Task: estimate the rev-vdW-DF2//r²SCAN+rVV10 result for the reaction Ru(tmm)(CO)3 → Ru(tmm)(CO)2* + CO* (Ru(tmm)(CO)3 = tricarbonyl(trimethylenemethane)ruthenium) at a full inhibitor layer of diethyl disulfide (bound by Et2S2 → 2 C2H5S*; 2.5 per nm²), less one molecule per cell, on bare ruthenium(0001) (1.57 nm² surface unit cell) (remark: not checked against measurements; from a constrained structure, not a true saddle; the inhibitors move aside, over an unknown barrier).
Answer: ΔE‡ relative to the separated reactants -2.80 eV and change in transition-state energy due to the inhibitor (inhibited − uninhibited, most favorable site on each) 0.54 eV

Task: estimate the r²SCAN+rVV10 result for the reaction MoOCl4 → MoOCl3* + Cl* (opening one of the surface's Si-O bonds) on fluorine-functionalized amorphous SiO2 at a coverage of 4.1 F/nm² (1.45 nm² surface unit cell) (remark: not checked against measurements; one patch of a glass that a learned potential made; the slab has a lower form).
Answer: energy of the adsorbed products relative to the separated reactants -0.48 eV

Q: What does transition-state theory on ωB97M-V//r²SCAN+rVV10 (no better than guessing on published processes) give for the initial uptake of tricarbonyl(trimethylenemethane)ruthenium with no inhibitor on Si(100)-2×1 with mixed OH/H dimers (one OH and one H each, OH all on the same side of the row) vs a-SiO2 (4.1 OH nm⁻²) (precursor partial pressure 10 Pa) (remark: r2SCAN+rVV10 missed its lab check on sticking probabilities; first steps on ideal surfaces, not a film's selectivity; one patch of a glass that a learned potential made; the limits are for a further step that takes 1 s or no time; the reference surface relaxed to a lower form; the slab has a lower form; this approach missed its lab check on selectivity)?
A: The lower limit of log10 of the uptake rate on hydroxylated Si over that on SiO2 (350 °C) is -7.1 and the upper limit of log10 of the uptake rate on hydroxylated Si over that on SiO2 (350 °C) is -1.6.

Q: What does transition-state theory on r²SCAN+rVV10 give for MoCl5 adsorbed on a full inhibitor layer of phenol (bound by phenol → C6H5O* + ½ H2; 2.7 per nm²), less one molecule per cell, on bare W(110) (1.48 nm² cell) (remark: not checked against measurements; with estimated vibrations)?
A: The Arrhenius E_a for molecular desorption at 400 °C is 4.51 eV, the log10 of the attempt frequency for molecular desorption in s⁻¹ at 400 °C is 18.7, the common logarithm of k_des in s⁻¹ for the molecularly adsorbed species leaving intact at 250 °C is -24.8, the common logarithm of k_des in s⁻¹ for the molecularly adsorbed species leaving intact at 400 °C is -15.1 and the common logarithm of k_des in s⁻¹ for the molecularly adsorbed species leaving intact at 550 °C is -9.0.

Q: What does optB88-vdW//r²SCAN+rVV10 give for bis(diethylamino)silane adsorbed on a full inhibitor layer of butanethiol (bound by BuSH → C4H9S* + ½ H2; 6.1 per nm²) on bare Cu(111) (1.48 nm² cell) (remark: not checked against measurements)?
A: The adsorption energy for molecular (undissociated) adsorption, negative if favourable is -0.71 eV.

Task: estimate the ωB97M-V//r²SCAN+rVV10 result for the reaction Ru(tmm)(CO)3 → RuC7H6O3* (in which the surface's O-H bond parts; Ru(tmm)(CO)3 = tricarbonyl(trimethylenemethane)ruthenium) on hexagonal La2O3(0001) surface with a hydroxyl density of 10.0 OH/nm² (1.20 nm² surface unit cell) (remark: not checked against measurements; the slab has a lower form; the surface has many forms, and lower ones may exist).
Answer: energy of the adsorbed products relative to the separated reactants -0.99 eV

Q: What does transition-state theory on r²SCAN+rVV10 give for (cyclopentadienyl)indium adsorbed on a full inhibitor layer of butanethiol (bound by BuSH → C4H9S* + ½ H2; 5.6 per nm²), less one molecule per cell, on bare TiN(100) (1.78 nm² cell, gas at 10 Pa) (remark: not checked against measurements; its electronic state is in doubt; the reference layer relaxed to a lower form; with estimated vibrations)?
A: The log10 of the equilibrium fractional coverage of the molecular (non-dissociated) precursor state at 250 °C, ignoring its reactions is -9.3.

Q: What does optB88-vdW//r²SCAN+rVV10 give for the reaction HfCl4 → HfCl3* + Cl* (opening one of the surface's Si-Si bonds) on Si0.5Ge0.5(100):OH,H with OH on Si and H on Ge in each dimer, alternating sides along the row (1.22 nm² surface unit cell) (remark: not checked against measurements; one random arrangement of the alloy)?
A: The energy of the adsorbed products relative to the separated reactants is 1.22 eV.

Q: What does HSE06-D3(BJ)//r²SCAN+rVV10 give for the reaction N-H* + HfCl4 → N-HfCl3* + HCl at a full inhibitor layer of butanethiol (bound by BuSH + NH2* → C4H9S* + NH3; 3.4 per nm²), less one molecule per cell, on Si(100)-(2×1), with one NH2 and one H on each dimer, and every NH2 on the same side of the row (1.18 nm² cell) (remark: not checked against measurements)?
A: The energy of the adsorbed products relative to the separated reactants is -0.36 eV and the ΔE_r for non-interacting reactants going to non-interacting products is -0.02 eV.

Task: estimate the transition-state theory on optB88-vdW//r²SCAN+rVV10 result for MoCl5 adsorbed on a full inhibitor layer of aniline (bound by aniline + OH* → C6H6N* + H2O; 3.8 per nm²) on model Ru native oxide: disordered RuO2 overlayer on Ru(0001), 3.8 OH per nm² (1.57 nm² surface unit cell) (remark: not checked against measurements; its electronic state is in doubt; one patch of a glass that a learned potential made; the adsorbed precursor is ionized, so this holds only at about one per cell; with estimated vibrations).
Answer: Arrhenius E_a for molecular desorption at 400 °C 0.97 eV, common logarithm of k_des in s⁻¹ for the molecularly adsorbed species leaving intact at 250 °C 7.4, common logarithm of k_des in s⁻¹ for the molecularly adsorbed species leaving intact at 400 °C 9.6 and common logarithm of k_des in s⁻¹ for the molecularly adsorbed species leaving intact at 550 °C 10.9

Q: What does transition-state theory on HSE06-D3(BJ)//r²SCAN+rVV10 give for the reaction Ru(tmm)(CO)3 → Ru(tmm)(CO)2* + CO (Ru(tmm)(CO)3 = tricarbonyl(trimethylenemethane)ruthenium) on HfO2(-111) (monoclinic, hydroxylated, terminal OH 2.3/nm², bridging OH 2.3/nm²) (1.31 nm² supercell, gas pressure 10 Pa) (remark: r2SCAN+rVV10 missed its lab check on sticking probabilities)?
A: The Arrhenius activation energy for reaction from the adsorbed state (250 °C) is 1.52 eV, the log10 of the rate constant from the adsorbed state in s⁻¹ at 250 °C is -1.6, the log10 k_r (reverse reaction, k_r in s⁻¹) at 250 °C is 9.1 and the log10 of the reaction probability at 250 °C is -11.6.

Task: estimate the transition-state theory on ωB97M-V//r²SCAN+rVV10 result for the reaction O-H* + Ru(cymene)(chd) → O-Ru(cymene)(chd·H)* (Ru(cymene)(chd) = (1,3-cyclohexadiene)(p-cymene)ruthenium) on monoclinic ZrO2(-111), hydroxylated (4.5 bridging OH per nm²) (1.33 nm² supercell, gas pressure 10 Pa) (remark: r2SCAN+rVV10 missed its lab check on sticking probabilities; a lower path may exist; the saddle may be that of another motion; with estimated vibrations).
Answer: log10 of the rate constant from the adsorbed state in s⁻¹ at 250 °C 2.5

Task: estimate the transition-state theory on r²SCAN+rVV10 result for the reaction HfCl4 → HfCl3* + Cl* at a full inhibitor layer of butylphosphonic acid (bound by BuPO3H2 → PC4H10O3* + ½ H2; 4.8 per nm²) on bare platinum(111) (1.67 nm² supercell, gas pressure 10 Pa) (remark: not checked against measurements; from a constrained structure, not a true saddle; the inhibitors move aside, over an unknown barrier; with estimated vibrations).
Answer: log10(ν / s⁻¹) of the reaction out of the adsorbed state at 250 °C 13.1 and log10 of the rate constant from the adsorbed state in s⁻¹ at 250 °C -6.8

Q: What does transition-state theory on optB88-vdW//r²SCAN+rVV10 give for the reaction [C6H6N]* + ZnEt2 → Et* + [C6H6N]ZnEt (ZnEt2 = diethylzinc) at a full inhibitor layer of aniline (bound by aniline + OH* → C6H6N* + H2O; 4.5 per nm²) on amorphous Al2O3 film surface with an areal OH density of 7.2/nm² (1.11 nm² supercell, gas pressure 10 Pa) (remark: not checked against measurements; a higher saddle may lie on the way; one patch of a glass that a learned potential made; the slab has a lower form; with estimated vibrations)?
A: The log10 of the rate constant from the adsorbed state in s⁻¹ at 250 °C is -14.2.

Task: estimate the HSE06-D3(BJ)//r²SCAN+rVV10 result for the reaction Mo(PhEt)(PhEt·H)* + H2 → MoH(PhEt)* + PhEt·H2 on a-Ta2O5 at 4.7 OH nm⁻² with surface-bound O-Mo(PhEt)(PhEt·H)* from the bis(ethylbenzene)molybdenum + O-H* step that moves H onto a PhEt ring (1.27 nm² surface unit cell) (remark: not checked against measurements; a lower path may exist; a structure isn't fully relaxed; its electronic state is in doubt; one patch of a glass that a learned potential made; the precursor's own reaction is doubtful; the reference surface isn't in its lowest form; the saddle may be that of another motion; the slab has a lower form; the surface rearranged as it relaxed).
Answer: ΔE‡ relative to the separated reactants 0.96 eV

Task: estimate the transition-state theory on rev-vdW-DF2//r²SCAN+rVV10 result for the reaction Ru(acac)2* + H2 → RuH(acac)* + Hacac on amorphous TiO2 with 4.1 OH per nm², carrying the product of O-H* + Ru(acac)3 → O-Ru(acac)2* + Hacac (1.46 nm² supercell, gas pressure 10 Pa) (remark: not checked against measurements; one patch of a glass that a learned potential made; the precursor's own reaction is doubtful; the saddle covers only part of the step).
Answer: log10(net TOF / s⁻¹) at 150 °C, without competing reactions -14.4, log10(net TOF / s⁻¹) at 250 °C, without competing reactions -11.0, log10(net TOF / s⁻¹) at 350 °C, without competing reactions -8.7 and log10(net TOF / s⁻¹) at 450 °C, without competing reactions -7.0

Task: estimate the transition-state theory on r²SCAN+rVV10 result for the reaction aniline → NHPh* + H* (by N-H scission) on bare Si-Co-Si-terminated CoSi2(111) surface (1.10 nm² supercell, gas pressure 10 Pa) (remark: this method missed its lab check on sticking probabilities; assumes that the H is carried off; with estimated vibrations).
Answer: log10(net TOF / s⁻¹) at 150 °C, without competing reactions 3.7, log10(net TOF / s⁻¹) at 250 °C, without competing reactions 3.4, log10(net TOF / s⁻¹) at 350 °C, without competing reactions 2.9 and log10(net TOF / s⁻¹) at 450 °C, without competing reactions 2.4

Q: What does ωB97M-V//r²SCAN+rVV10 give for MoO2Cl2 adsorbed on a full inhibitor layer of acetic acid (bound by AcOH + OH* → C2H3O2* + H2O; 4.1 per nm²) on OH-terminated a-MoO3 (4.1 OH/nm²) as a model for molybdenum native oxide (1.46 nm² surface unit cell) (remark: not checked against measurements; a structure isn't fully relaxed; one patch of a glass that a learned potential made; the reference layer relaxed to a lower form)?
A: The adsorption energy for molecular (undissociated) adsorption, negative if favourable is -0.75 eV.

Task: estimate the rev-vdW-DF2//r²SCAN+rVV10 result for the reaction ZnEt2 → ZnEt* + Et* (ZnEt2 = diethylzinc) at a full inhibitor layer of butanethiol (bound by BuSH → C4H9S* + ½ H2; 5.9 per nm²), less one molecule per cell, on bare Mo(110) (1.54 nm² cell) (remark: not checked against measurements).
Answer: energy of the adsorbed products relative to the separated reactants -1.17 eV

Q: What does r²SCAN+rVV10 give for HfCl4 adsorbed on a full inhibitor layer of acetylacetone (enol) (bound by Hacac + OH* → C5H7O2* + H2O; 2.8 per nm²), less one molecule per cell, on (0001) surface of wurtzite CoO bearing 5.7 bridging OH groups per square nanometre, representing cobalt native oxide (1.40 nm² surface unit cell)?
A: The minimum interatomic distance between Hf of the adsorbed molecule and O of the substrate surface is 2.01 Å, the height of the precursor's Hf relative to the undisturbed layer's topmost non-H atom is -1.1 Å and the total Bader charge of the adsorbed molecule is -0.23 e.

Q: What does transition-state theory on optB88-vdW//r²SCAN+rVV10 give for the reaction MoCl5 → MoCl4* + Cl* at a full inhibitor layer of butylphosphonic acid (bound by BuPO3H2 → PC4H10O3* + ½ H2; 5.2 per nm²), less one molecule per cell, on bare cubic TaN(100), distorted (1.54 nm² cell, gas at 10 Pa) (remark: not checked against measurements; each molecule is taken to wait as the bound ion; from a constrained structure, not a true saddle; its electronic state is in doubt; the adsorbed precursor is ionized, so this holds only at about one per cell; the ideal slab's distortion is peculiar to this cell; the reference layer relaxed to a lower form; the top may be a constrained point on the way into the layer; with estimated vibrations)?
A: The log10 of the one-way (forward) rate per site in s⁻¹ at 400 °C, with no reverse reaction is 0.9.

Task: estimate the HSE06-D3(BJ)//r²SCAN+rVV10 result for the reaction N-H* + Ru(tmm)(CO)3 → N-Ru(CO)3(tmm·H)* (Ru(tmm)(CO)3 = tricarbonyl(trimethylenemethane)ruthenium) at a full inhibitor layer of 1,2-ethanedithiol (bound by ethanedithiol + NH2* → C2H5S2* + NH3; 3.4 per nm²), less one molecule per cell, on amorphous Si3N4 with 4.3 NH2 and 4.3 NH per nm² (1.16 nm² cell) (remark: not checked against measurements; from a constrained structure, not a true saddle; its edge-sharing tetrahedra may be unusually reactive; one patch of a glass that a learned potential made; the reference layer relaxed to a lower form; the slab has a lower form; the true top may be higher).
Answer: ΔE‡ relative to the separated reactants 0.63 eV and change in transition-state energy due to the inhibitor (inhibited − uninhibited, most favorable site on each) 0.28 eV

Task: estimate the transition-state theory on r²SCAN+rVV10 (no better than guessing on published processes) result for the initial uptake of (cyclopentadienyl)tris(dimethylamido)hafnium with no inhibitor on bare WC(0001), ending in W versus amorphous SiO2 with 4.1 OH per nm² (precursor at 10 Pa) (remark: this method missed its lab check on sticking probabilities; first steps on ideal surfaces, not a film's selectivity; one patch of a glass that a learned potential made; the slab has a lower form; this approach missed its lab check on selectivity; uptake on WC(0001) may be too high).
Answer: log₁₀(r(WC(0001))/r(SiO2)), T = 150 °C 0.0, log₁₀(r(WC(0001))/r(SiO2)), T = 250 °C 0.0 and log₁₀(r(WC(0001))/r(SiO2)), T = 350 °C 0.0